First-principles data

- MgNiIr4Ga2 [P4/mmm]: DFT (r2SCAN) mean interband ε2 from 800 to 2500 nm 26
- Zn2Rh4FeTi [No. 123]: DFT (r2SCAN) mean interband ε2 from 800 to 2500 nm 34